Simulation summary

Calculations on a Ga atom (bonded to 5 O at 1.85 to 2.11 Å) in amorphous In-Ga-Zn oxide (In:Ga:Zn = 1:3:2) (defect-free, quenched sample 3) with r²SCAN with semicore states (remark: such values missed their lab check; a learned potential made the glass; the sign means little, as η is near 1) yield a ⁷¹Ga quadrupole coupling constant (C_Q) of -15.4 MHz.

Calculations on gaseous WF3(OH) (name: trifluoro(hydroxo)tungsten) with B2GP-PLYP-D3(BJ)//ωB97X-D3(BJ) yield an electronic energy difference (triplet minus singlet) of 0.53 eV.

Calculations on splitting of chemisorbed SiCl3F into adsorbed SiCl3 and a fluorine adatom on Si-terminated MoSi2(112) with the tetragonal structure with harmonic transition-state theory on RPBE//rev-vdW-DF2 (remark: the reactant is unbound in this method, so this means little) yield a 200 °C forward rate constant, log10(k/s⁻¹) of -2.0, a 300 °C forward rate constant, log10(k/s⁻¹) of 0.5 and a 400 °C forward rate constant, log10(k/s⁻¹) of 2.2.

Calculations on AlMe2(OiPr) adsorbed on bare Mo(110) (coverage 0.89 × 10¹⁴ cm⁻², molecular state) with rev-vdW-DF2 (remark: at best metastable, as a reacted form is lower in r2SCAN+rVV10) yield a shortest adsorbate–surface Al–Mo distance of 2.67 Å.

With harmonic transition-state theory on rev-vdW-DF2, we obtain for the reaction CH3CH2I* → CH2CH2I* + H* on Ru(0001) (remark: this method missed its lab check on barriers; the saddle is mainly another motion than the bond's breaking; a reactant or product has no intact minimum; further bonds break past the saddle) a 200 °C forward rate constant, log10(k/s⁻¹) of 12.6, a 300 °C forward rate constant, log10(k/s⁻¹) of 12.7, a 400 °C forward rate constant, log10(k/s⁻¹) of 12.8 and a reactive sticking coefficient at 300 °C (log10) of 0.0.

Calculations on CH2NH2_ads → CHNH2_ads + H_ads on silicon-terminated TaSi2(10-12) with harmonic transition-state theory on r²SCAN+rVV10//rev-vdW-DF2 (remark: the same calculation in rev-vdW-DF2 missed its lab check on barriers) yield a 200 °C forward rate constant, log10(k/s⁻¹) of 0.7, a 300 °C forward rate constant, log10(k/s⁻¹) of 2.8 and a 400 °C forward rate constant, log10(k/s⁻¹) of 4.3.

Calculations on a layer of atomic F on the Pt(111) surface (10.6 F atoms/nm²) with rev-vdW-DF2 (remark: this method missed its lab check on pure metals) yield a mean adsorption energy per F atom (F taken from gaseous HF minus ½ H2, negative if exothermic) of 0.84 eV.

With optB88-vdW//rev-vdW-DF2, we obtain for the reaction Al(CH3CH(CH2)CH3)* + H* → Al* + CH3CH(CH3)CH3* on Al-terminated γ-TiAl(110) (remark: the same calculation in rev-vdW-DF2 missed its lab check) an activation barrier with respect to the separately adsorbed reactants of 2.24 eV.

Calculations on the reaction O2* → 2 O* on Si-terminated MnP-type RhSi(011) (axes b < a < c) with harmonic transition-state theory on optB88-vdW//rev-vdW-DF2 (remark: the same calculation in rev-vdW-DF2 missed its lab check on barriers; it probably has a faster way to split) yield a 200 °C forward rate constant, log10(k/s⁻¹) of 13.0, a 300 °C forward rate constant, log10(k/s⁻¹) of 13.1, a 400 °C forward rate constant, log10(k/s⁻¹) of 13.1, a log10 of the reverse rate constant in s⁻¹ at 300 °C, per site at unit coverages of -7.6 and a reactive sticking coefficient at 300 °C (log10) of 0.0.

With ωB97M-V//ωB97X-D3(BJ), we obtain for the gas-phase ion-pair formation e⁻ + Si(NMe2)3(OEt) → Si(NMe2)2(OEt)⁺ + NMe2⁻ + e⁻ (remark: not checked against measurements) a 0 K thermochemical limit for the reaction of 9.02 eV.

Calculations on the gas-phase reaction PMe → P + Me with ωB97M-V//PBE0-D3(BJ) yield a bond dissociation enthalpy at 298 K of 276.5 kJ mol⁻¹, a Gibbs free energy of reaction at 298 K and 1 bar of 242 kJ mol⁻¹, a Gibbs free energy of reaction at 500 K and 1 bar of 219 kJ mol⁻¹ and a Gibbs free energy of reaction at 700 K and 1 bar of 194 kJ mol⁻¹.

Calculations on an O vacancy (V_O) in Hf1 O4 Si1 [#141] (total magnetization (μB): 0 for q = -2, 1 for q = -3) with HISS + one-dimensional multiphonon theory with HSE06 coupling (remark: the spin is unsure; a lower electronic state was found; the repulsion is overstated; such values missed their lab check badly, and real capture can be far faster) yield an electron-capture cross section of the -2 charge state at 300 K, direct multiphonon process of 4.9e-23 cm².

Calculations on O vacancy in the vicinity of the a-InGaZnO4/a-Al2O3 interface (z = 2.0 Å into a-Al2O3 (z = 0 at interface 2), bonding neighbors: 2 Al, EF = 0 at the a-InGaZnO4 VBM, O2 molecules as chemical potential reference) with HISS (remark: one site in one model; not converged with the cell's size; a lower structure may be missing; not checked against measurements) yield an E_form(q = +2) of -2.73 eV.

Calculations on a Ga atom (neighbours O at 1.86, 1.88, 1.92, 1.95 and 2.07 Å; nearest metal Zn at 2.79 Å; 4.07 Å from the defect) at an O vacancy (charge +1; the missing O was bonded to 2 Ga and 1 Zn; nearest metals Ga at 1.6 Å, Ga at 1.8 Å, Zn at 2.5 Å, Ga at 3.4 Å and Zn at 3.5 Å) in amorphous mixed oxide of indium, gallium and zinc in the atomic proportions 1:3:6 with r²SCAN (remark: a learned potential made the glass; this form is never the stable one in HSE06) yield a l = 0 component of the spin population in the atom's PAW augmentation sphere of -0.001 electrons, a p contribution to the atom's net spin in its projector augmented-wave (PAW) sphere of -0.002 electrons and an atomic d spin population ρd within the PAW radius of 0.000 electrons.

With r²SCAN, we obtain for the 13 O atoms (those within 4 Å of the defect) at an O vacancy (charge 0; the missing O was bonded to 2 In and 1 Ga; nearest metals In at 1.6 Å, In at 1.8 Å, Ga at 2.8 Å, In at 3.2 Å and In at 3.9 Å) in amorphous mixed oxide of indium, gallium and zinc in the atomic proportions 4:1:1 (remark: not checked against measurements; a learned potential made the glass; includes a lasting rearrangement of the glass) a mean initial-state O 1s core-level shift (CLS) in binding energy vs. the same atoms without the defect of 0.02 eV.

With r²SCAN+rVV10, we obtain for the reaction B-N + H2O → B-OH + H-N of one molecule with one B-N bond in Si28B24N54C8H10 model of amorphous SiBCN with 8 at.% hydrogen (at one 1.51 Å bond picked as typical, with the attacked B bonded to 2 N and 1 C, and the leaving N to 1 B and 2 Si at angles of 124° and 140° to the bond, with the molecule beside it, before it reacts) (remark: the glass is a bond-switching model) a net Bader charge of the boron atom under attack of 2.16 e, a net atomic charge of the leaving N from Bader analysis of -2.26 e, an atoms-in-molecules (AIM) net charge of the molecule's oxygen of -1.26 e and a net Bader charge on the transferring H of 0.61 e.